Calculated properties

| Formula | Case | Functional | Remark | Result |
|---|---|---|---|---|
| MoO2Cl2 adsorbed on a bare InAs(110) slab | coverage 0.64 × 10¹⁴ cm⁻², molecular state | RPBE-D3//r2SCAN+rVV10 | the same calculation in r2SCAN+rVV10 missed its lab check | E_ad (negative values indicate attraction to the surface) -1.20 eV |
| Sc(Me-amd)Cp2 adsorbed on Al/Sc-terminated Al3Sc(111) precovered with 2.5 CH3CH(CH2)CH3 per nm² | 2.03 nm² cell, Me-amd: N,N'-dimethylacetamidinate | r2SCAN+rVV10//rev-vdW-DF2 | the same calculation in rev-vdW-DF2 missed its lab check on clean surfaces | adsorption energy, with more negative values meaning stronger binding -1.37 eV; change in adsorbate binding energy from the clean surface (positive = weakened, negative = strengthened) -0.08 eV |
| AlH3(N(CH3)3) adsorbed on Rh(111) precovered with 1.3 hfac per nm² | 1.57 nm² cell, hfac: hexafluoroacetylacetonate | r2SCAN+rVV10//rev-vdW-DF2 | the same calculation in rev-vdW-DF2 missed its lab check on clean surfaces; it may split as it lands; the slab's lower magnetic state isn't used | adsorption energy, with more negative values meaning stronger binding -5.20 eV |
| CH3CH(CH3)OH adsorbed on Ru(0001) precovered with 2.5 acac per nm² | 1.59 nm² cell, acac: acetylacetonate | RPBE//rev-vdW-DF2 | the same calculation in rev-vdW-DF2 missed its lab check on clean surfaces | adsorption energy, with more negative values meaning stronger binding 0.21 eV |
| H2O(ads) on Mo(110) with an initial acetylacetonate coverage of 2.3 per nm² | 1.75 nm² cell, acac: acetylacetonate | optB88-vdW//rev-vdW-DF2 | the same calculation in rev-vdW-DF2 missed its lab check on clean surfaces; the layer has a lower arrangement that the search missed | adsorption energy, with more negative values meaning stronger binding -0.84 eV |
| Co(iPr-dad)2 adsorbed on Co/Si-terminated CoSi(100) precovered with 3.8 I per nm² | 1.56 nm² cell, iPr-dad: 1,4-diisopropyl-1,4-diazabutadiene | rev-vdW-DF2 | this method missed its lab check on clean surfaces; the search may have missed a lower arrangement of the layer | adsorption energy, with more negative values meaning stronger binding -2.33 eV |
| InMe3 adsorbed on GaN(0001), with H on three in four of the top Ga atoms | coverage 0.95 × 10¹⁴ cm⁻², molecular state | r2SCAN+rVV10 | not checked against measurements; the slab has an unscreened polarization field; at best metastable, as a reacted form is lower in r2SCAN+rVV10; a bond of the surface opens | E_ad (negative values indicate attraction to the surface) -1.53 eV |
| CoCp(CO)2 adsorbed on Si-terminated CoSi2(111) precovered with 5.4 CH3 per nm² | supercell area of 1.49 nm² | rev-vdW-DF2 | this method missed its lab check on clean surfaces; the surface itself rearranges | adsorption energy, with more negative values meaning stronger binding -1.20 eV; change in adsorbate binding energy from the clean surface (positive = weakened, negative = strengthened) 0.12 eV |
| NbCl5 adsorbed on the CH3-precovered Si-terminated NbSi2(10-12) surface (6.5 CH3/nm²) | supercell area of 1.53 nm² | RPBE//rev-vdW-DF2 | the same calculation in rev-vdW-DF2 missed its lab check on clean surfaces; the surface itself rearranges; includes a transfer of charge that depends on the cell, and is probably overstated; may include a further rebuilding of the surface | adsorption energy, with more negative values meaning stronger binding -0.09 eV |
| Al(C2H5)2(acac) adsorbed on Al/Cu-terminated η2-CuAl(001) (axes b < c < a) | acac: acetylacetonate | rev-vdW-DF2 | this method missed its lab check | adsorption energy, with more negative values meaning stronger binding -2.28 eV; formation energy w.r.t. Al(s) + CH4(g) + H2O(g) + H2(g) 3.95 eV |
| pyridine adsorbed on bare anatase TiO2(001) | coverage 0.78 × 10¹⁴ cm⁻², molecular state | HSE06-D3//r2SCAN+rVV10 | the real surface's reconstruction is left out; the surface is metastable, as it has a lower form; a bond of the surface opens | E_ad (negative values indicate attraction to the surface) -1.74 eV |
| Ru(EtCp)2 adsorbed on bare hexagonal La2O3(0001) | coverage 0.83 × 10¹⁴ cm⁻², molecular state | rev-vdW-DF2//r2SCAN+rVV10 | not checked against measurements | E_ad (negative values indicate attraction to the surface) -0.74 eV |
| adsorbed NF3 on a bare β-Si3N4 (0001) surface | coverage 0.67 × 10¹⁴ cm⁻², molecular state | rev-vdW-DF2//r2SCAN+rVV10 | not checked against measurements; the surface is metastable, as it has a lower form; at best metastable, as a reacted form is lower in r2SCAN+rVV10 | E_ad (negative values indicate attraction to the surface) -0.46 eV |
| CHF3 adsorbed on amorphous HfO2 with 6.7 F per nm² | coverage 0.84 per nm², intact | r2SCAN+rVV10 | not checked against measurements; one small patch, and a learned potential made the glass; the surface is metastable, as it has a lower form | E_ad (negative values indicate attraction to the surface) -0.69 eV |
| SiH2Cl2 on Ge(100)(2×1) with a single SH and a single H on each dimer, the SH groups aligned on one side of the row | coverage 0.78 × 10¹⁴ cm⁻², molecular state | RPBE-D3//r2SCAN+rVV10 | not checked against measurements | E_ad (negative values indicate attraction to the surface) -0.37 eV |
| HNMe2 adsorbed on fluorinated MgO(111), with 13.1 bridging F per nm² | coverage 1.09 × 10¹⁴ cm⁻², molecular state | rev-vdW-DF2//r2SCAN+rVV10 | not checked against measurements | E_ad (negative values indicate attraction to the surface) -0.25 eV |
| H2 on Ir(111) with 5.8 preadsorbed N atoms per nm² | supercell area of 1.03 nm² | rev-vdW-DF2 | this method missed its lab check on clean surfaces; a stray imaginary mode, so a lower structure may lie near | adsorption energy, with more negative values meaning stronger binding -0.07 eV; change in adsorbate binding energy from the clean surface (positive = weakened, negative = strengthened) -0.03 eV |
| 1,3-cyclohexadiene adsorbed on Pt(111) | chd: 1,3-cyclohexadiene | optB88-vdW//rev-vdW-DF2 | the same calculation in rev-vdW-DF2 missed its lab check | adsorption energy, with more negative values meaning stronger binding -2.32 eV; formation energy ΔE_f with respect to gaseous CH4 and H2 4.19 eV |
| ZrCl4 adsorbed on hydroxylated α-Al2O3(0001), with 5.1 terminal OH and 5.1 bridging OH per nm² | coverage 0.73 × 10¹⁴ cm⁻², molecular state | r2SCAN+rVV10 | not checked against measurements; a bond of the surface opens | E_ad (negative values indicate attraction to the surface) -2.06 eV |
| H2 on Ru/Si-terminated CsCl-type RuSi(110) precovered with 8.2 Cl atoms per square nanometre | supercell area of 0.97 nm² | optB88-vdW//rev-vdW-DF2 | the same calculation in rev-vdW-DF2 missed its lab check on clean surfaces; the layer rearranges into a higher form than its reference, and a lower one may exist; the layer has a lower arrangement that the search missed; the search may have missed a lower arrangement of the layer | adsorption energy, with more negative values meaning stronger binding -0.25 eV; change in adsorbate binding energy from the clean surface (positive = weakened, negative = strengthened) 0.01 eV |
| atomic Cl adsorbed on Si-terminated NiSi2(111) precovered with 7.8 CO per nm² | 1.15 nm² cell | rev-vdW-DF2 | this method missed its lab check on clean surfaces; the layer rearranges into a lower form than its reference; an adsorbed state may be short-lived; the layer has a lower arrangement that the search missed; the layer is metastable | adsorption energy, with more negative values meaning stronger binding -3.47 eV |
| Al(N(CH3)2)3 adsorbed on Al/Ni-terminated NiAl(110) precovered with 3.0 (Cp) per nm² | supercell area of 1.64 nm² | RPBE//rev-vdW-DF2 | the same calculation in rev-vdW-DF2 missed its lab check on clean surfaces | adsorption energy, with more negative values meaning stronger binding 0.52 eV |
| SiH3N(CH3)2 adsorbed on Ni/Si-terminated NiSi(111) precovered with 1.9 dmap per nm² | 1.54 nm² cell, dmap: 1-dimethylamino-2-propoxide | optB88-vdW//rev-vdW-DF2 | the same calculation in rev-vdW-DF2 missed its lab check on clean surfaces; an adsorbed state may be short-lived; the layer has a lower arrangement that the search missed | adsorption energy, with more negative values meaning stronger binding -1.11 eV |
| Si3H8 on Si-terminated TaSi2(10-12) with 7.9 Br atoms per nm² preadsorbed | supercell area of 1.53 nm² | RPBE//rev-vdW-DF2 | the same calculation in rev-vdW-DF2 missed its lab check on clean surfaces; the surface itself rearranges; an adsorbed state may be short-lived; it may split as it lands; the layer has a lower arrangement that the search missed; may include a further rebuilding of the surface | adsorption energy, with more negative values meaning stronger binding 0.24 eV |